Computed values

DFT-r2SCAN gives anti-NiAs-type rhodium monoboride an average energy of the filled Rh d states of -3.88 eV.
DFT-r2SCAN gives tetragonal Rh40Be19Si21 in I4/m an average energy of the filled Rh d states of -4.12 eV.